{"compound": "amorphous Ga2O3", "system": "O atom (bonded to 3 Ga; 2.55 Å from the defect) at interstitial H (charge -1; as H on metal; nearest metals Ga at 1.6 Å, Ga at 1.9 Å, Ga at 2.9 Å, Ga at 3.0 Å and Ga at 3.4 Å)", "method": "DFT (r2SCAN)", "remark": "such values missed their lab check; a learned potential made the glass; usually not the lowest form at this charge; includes a lasting rearrangement of the glass", "¹⁷O quadrupolar coupling constant C_Q [MHz]": 5.61, "EFG asymmetry parameter η": 0.55}
{"compound": "β-Si3N4(0001) with 6.0 NH2 and 6.0 NH per nm²", "system": "band of the free N-H stretch of hydrogen-bonded NH2 bonded to Si (the lower in wavenumber of 2 such; one mode per cell) at the reacting site before the step N-H* + N-Hf(NH2)3* → (N)2Hf(NH2)2* + NH3 (earlier: HfCl4 binds at N-H and loses Cl as HCl, then NH3 replaces the grafted group's Cl with NH2, releasing HCl (three times)), 1.5 nm² cell", "method": "DFT (PBEsol)", "remark": "not checked against measurements; rough, from few k-points", "IR intensity per cell summed over both in-plane directions [km/mol]": 27}
{"compound": "monoclinic HfO2", "space_group": "P2_1/c", "system": "nearest-neighbor Ta_Hf–N_O pair, on O bonded to 3 Hf at 2.08 Å on average, magnetization 0 μB per cell at charge +2 and 1 μB per cell at charge +1", "method": "hybrid DFT (HSE06)", "remark": "one charge is never the lowest (negative U)", "generalised configuration coordinate offset ΔQ between the +2 and +1 charge states [amu^½ Å]": 6.31, "maximum ionic displacement between the +2 and +1 charge states [Å]": 0.98}
{"compound": "scission of the Si-O bond of Si(C2H5)(CH3)2-OSiH3 by water with the help of H3PO4 in aqueous medium, with Si(C2H5)(CH3)2-OSiH3 a cluster model of a silylated oxide or low-k film", "system": "3 more waters included explicitly, 1 mol dm⁻³ etchant, proceeds directly with no adduct", "method": "ωB97M-V/SMD//B3LYP-D4", "remark": "this method missed its lab check; the change with temperature is unreliable", "Δ‡G at 80 °C (greatest increase from the reactants or any preceding local minimum) [kJ mol⁻¹]": 110.2, "log10(k_Eyring/s⁻¹) per bond at 80 °C with 1 mol/L etchant": -3.4, "Δ‡G at 160 °C (greatest increase from the reactants or any preceding local minimum) [kJ mol⁻¹]": 126.6, "log10(k_Eyring/s⁻¹) per bond at 160 °C with 1 mol/L etchant": -2.3}
{"compound": "antipolar Pbca phase of HfO2 with Y substituted on 12.5% of the cation sites and 3.12% of the O sites vacant for charge compensation", "system": "on a (111) polar-phase template at -2% epitaxial strain, in its own energetically favored orientation, one Hf28Y4O62 quasirandom configuration", "method": "r²SCAN+rVV10", "unit-cell volume per cation site [Å^3]": 33.10, "in-plane film stress, averaged over the two in-plane directions (tensile > 0) [GPa]": -6.9}
{"compound": "amorphous indium gallium zinc oxide with an atomic ratio of In:Ga:Zn = 2:1:1", "system": "In atom (neighbours O at 2.08, 2.10, 2.18, 2.25, 2.30 and 2.55 Å; nearest metal Ga at 3.11 Å; 2.35 Å from the defect) at an O vacancy with one H 2.4 Å away (charge 0; as H on metal; the missing O was bonded to 1 In and 2 Ga; the metals nearest to the vacant site are In at 1.8 Å, In at 2.4 Å, Ga at 2.6 Å, Zn at 3.0 Å and Ga at 3.5 Å)", "method": "DFT (r2SCAN)", "remark": "not checked against measurements; a learned potential made the glass; this method's Ga and In couplings were 30 to 70% too small in two measured radicals; the isotropic part lacks core polarization; this form is never the stable one in HSE06", "isotropic hyperfine constant A_iso of ¹¹⁵In [MHz]": 5.0, "¹¹⁵In HFCC (smallest-magnitude principal component) [MHz]": -2.8, "¹¹⁵In A-tensor principal value (middle by absolute value) [MHz]": -4.0, "principal ¹¹⁵In hyperfine coupling constant of greatest magnitude [MHz]": 21.8}
{"compound": "W", "space_group": "Pm-3n", "system": "point defect I_i, I dissolved from I2 gas into its most stable position, adjacent to 9 W, with off-site displacement of host W", "method": "RPBE on rescaled r²SCAN geometries", "remark": "not checked against measurements; the small cell strains the interstitial, raising its energy", "solution energy without ZPE correction [eV]": 11.70, "heat of solution with the ZPE correction calculated in r2SCAN [eV]": 11.73}
{"compound": "diamond cubic Si", "space_group": "Fd-3m", "system": "nearest-neighbor C_i–Sn_Si pair, net magnetization 1 μB (q = +1), 0 μB (q = 0)", "method": "HISS", "remark": "such values missed their lab check", "emission FWHM at 0 K for electron capture in charge state +1 [eV]": 0.16, "emission bandwidth at 0 K for hole capture by a center of charge 0 [eV]": 0.15}
{"compound": "an extra Mg atom in amorphous silicon oxycarbide with 9% C and no H", "system": "charge 0, mean over cells' lowest sites", "method": "HSE06 on r²SCAN geometries", "remark": "not checked against measurements; the glass is a bond-switching model", "solution energy relative to a free Mg atom [eV]": -1.87}
{"compound": "SrTiO3 in the cubic Pm-3m structure with 12.5% of the Ti atoms replaced by Ge (2.1×10²¹ cm⁻³)", "system": "periodic neutral impurities, r2SCAN lattice of the undoped host, spin-orbit coupling neglected", "method": "DFT (r2SCAN)", "remark": "not checked against measurements", "ΔE_VBM (doped minus undoped, host cores aligned) [eV]": 0.026, "unfolded spectral weight of the valence band maximum [%]": 100, "proportion of the VBM wavefunction residing on Ge [%]": 0.0, "ΔE_C on doping (host-core aligned) [eV]": 0.059, "retained spectral weight at the conduction band minimum (CBM) [%]": 67, "fraction of the conduction band edge state on germanium [%]": 0.0}
{"compound": "Pt at the coincidence interface of Mo(110) with Al-terminated α-Al2O3(0001)", "system": "most stable site, one solute atom per 0.77 nm², matched at 11:4 surface cells, rotated by 7.1°, Al2O3 strained by 2.4% and -3.9%", "method": "DFT (r2SCAN)", "remark": "an idealized interface, with no sites tried inside the Al2O3", "shortest Pt–Al interatomic distance involving the solute [Å]": 2.63, "shortest Pt–Mo interatomic distance involving the solute [Å]": 2.72, "shortest Pt–O interatomic distance involving the solute [Å]": 3.52, "Bader charge of the Pt solute [e]": -1.68, "Voronoi atomic volume of segregated Pt [Å^3]": 17.7}
{"compound": "otherwise hydrogen-covered germanium (110) face", "system": "band of the Ge-H stretch of GeH bonded to three Ge (2 modes per cell) beside the reacting site before the step B2H6(g) → BH3* + BH3(g) (at two bonded surface atoms (bare Ge and bare Ge)), computational cell 1.4 nm² in area", "method": "rev-vdW-DF2", "average length of the stretching bonds [Å]": 1.563}
{"compound": "underdense amorphous InGaZnO4 of density 5.24 g/cm³", "system": "O atom (neighbours Zn at 1.99 Å (which has 4 O), Zn at 2.08 Å (4 O), In at 2.10 Å (5 O), In at 2.19 Å (6 O)), pristine, quenched model 6, 1 eV broadening, energies calibrated against the measured ZnO peak", "method": "r²SCAN with half a core hole", "remark": "such values missed their lab check; a learned potential made the glass", "O K-edge absorption onset at a cross section of 0.25 Mb [eV]": 531.93, "normalized first moment of the O K-edge XAS spectrum over 528–548 eV [eV]": 538.58, "1st peak energy in O K-XANES (of 2 peaks) [eV]": 534.4, "energy position of oxygen K-edge XANES peak 2 of 2 [eV]": 538.5}
{"compound": "vapor-phase ligand metathesis of RuHCl3 with AlH3 giving RuH2Cl2 and AlH2Cl", "method": "ωB97X-D3(BJ)", "newly formed Ru–H bond distance in product 1 [Å]": 1.54, "Mayer bond order (MBO) of the newly formed Ru–H bond in the first product": 0.95, "charge on Ru in the first product from Hirshfeld population analysis [e]": 0.44, "length of the new aluminum–chlorine bond in the second reaction product [Å]": 2.10, "BO_Mayer(Al–Cl) of the new bond in product 2": 1.18, "Al Hirshfeld charge (product 2) [e]": 0.52}
{"compound": "niobium nitride (NbN)", "space_group": "P-6m2", "system": "vacancy-mediated gallium diffusion, substituting for N, as a complex with a vacant N site", "method": "DFT (r2SCAN)", "Bader charge on Ga at the saddle point [e]": -0.78, "magnetic moment of Ga at the transition state [μ_B]": 0, "V_rel (saddle point) [Å^3]": 14.8, "closest Ga-Nb contact in the saddle-point configuration [Å]": 2.33, "closest Ga-N contact in the saddle-point configuration [Å]": 2.95}
{"compound": "C", "space_group": "Fd-3m", "system": "point defect Na_C, net magnetization 1 μB (q = -2), 0 μB (q = -3)", "method": "HISS", "remark": "an unsure charge correction; other motions may carry the capture; such barriers missed their lab check, and real ones can be far lower", "Marcus activation energy for electron capture by the defect in charge state -2 [eV]": 0.56}
{"compound": "gaseous SnCl2(NMe3)", "system": "name: dichloro(trimethylamine)tin", "method": "binary-encounter-Bethe (BEB) theory on Hartree-Fock orbitals with an ωB97M-V threshold", "remark": "this method missed its lab check", "maximum total EI cross section [Å²]": 20.2}
{"compound": "monoclinic ZrO2", "space_group": "P2_1/c", "system": "nearest-neighbor Y_Zr–Nb_Zr pair, charge -1, spin 1/2, about C1 symmetry, nucleus: O with 3 Zr at 2.12 to 2.29 Å and 1 Nb at 2.20 Å, 2.2 Å from the atom with the most spin", "method": "r²SCAN on HSE06 geometries", "remark": "in a test radical the isotropic part was over 25% off the all-electron value", "¹⁷O Fermi contact term [MHz]": -2.56, "anisotropic part b of the ¹⁷O hyperfine interaction (A∥ = a_iso + 2b) [MHz]": -3.26}
{"compound": "single Bi atom adsorbed at an A-type, square-microfaceted step of Rh(111)", "method": "transition-state theory on PBEsol", "remark": "the same calculation in r2SCAN+rVV10 missed its lab check on barriers", "ledge-diffusion hop rate per path along the step bottom at 25 °C [s⁻¹]": 62000, "ledge-diffusion hop rate per path along the step bottom at 100 °C [s⁻¹]": 2e+06, "ledge-diffusion hop rate per path along the step bottom at 250 °C [s⁻¹]": 1e+08, "ledge-diffusion hop rate per path along the step bottom at 400 °C [s⁻¹]": 9.4e+08}
{"compound": "Bi substituting for Ti in amorphous Ti38B25N37", "system": "arithmetic mean over sites", "method": "DFT (r2SCAN)", "remark": "not checked against measurements; a learned potential made the glass; some hops differ from the host atom's; only 2 sites gave a value; sites were chosen for an easy hop of the host's atom", "impurity–vacancy binding energy with a neighboring V_Ti (positive values mean attraction) [eV]": 0.68, "ΔQ relative to Ti self-diffusion (ΔE_m − E_b, vacancy mechanism, E_b > 0 for attraction) [eV]": -1.35}
{"compound": "a bilayer of α-In2Se3-type Ga2Te3 (fourfold side up) on α-In2Se3-type Ga2Te3 (fourfold side down) in AbBcA BaCcB stacking", "system": "sites lettered from the bottom, anions in capitals", "method": "optB86b-vdW", "remark": "not checked against measurements; rough, as the gap is nearly or fully closed; a layer's own planes slip at some shifts, so it may keep its form only by symmetry; sensitive to the choice of valence shells", "distance from the top atomic plane of the lower layer to the bottom atomic plane of the upper layer [Å]": 3.077}
{"compound": "clean Cu2O(111) surface", "system": "Si atom (in C8H21N2Si; bonded to H and 2 N, and to O and Cu of the surface) of reacted SiH2(NEt2)2 (split into C8H21N2Si (on Cu and O) and H (on Cu)), adsorption density 0.81 nm⁻²", "method": "r²SCAN on r²SCAN+rVV10 geometries", "remark": "another termination may be more stable; the surface is metastable, as it has a lower form; includes a rearrangement of the slab; other products may be lower", "Bader effective charge of silicon in the ground state [e]": 2.97, "Bader atomic charge q(Si) in the core-hole final state, hole charge counted [e]": 2.64, "extra electrons in the adsorbate's Bader volumes with the core hole relative to the ground state (overestimate of charge transfer)": 0.43}
{"compound": "the reaction SiH3Cl* → SiH3* + Cl* on Ni/Si-terminated NiSi(111) precovered with 0.6 iPr-dad per nm²", "system": "1.54 nm² cell, iPr-dad: 1,4-diisopropyl-1,4-diazabutadiene", "method": "RPBE//rev-vdW-DF2", "remark": "the clean surface was searched harder than the layer; the saddle is mainly another motion than the bond's breaking; the clean surface's cell may differ in width; further bonds break past the saddle", "transition-state destabilization relative to the clean surface, both energies referenced to the gas (positive = less stable) [eV]": -0.44}
{"compound": "Mg_6 cluster on bare TiSi2(001) with the C54 (Strukturbericht) structure", "system": "not reacted with the substrate", "method": "RPBE", "remark": "the same calculation in r2SCAN+rVV10 missed its lab check; a larger cell may hold a lower, longer shape; rests on an intact structure that is metastable against reacting with the surface; the thin slab distorts; the surface is metastable, as it has a lower form", "energy of the non-flat (heaped or upright) geometry referenced to the flat-lying geometry [eV]": 0.63}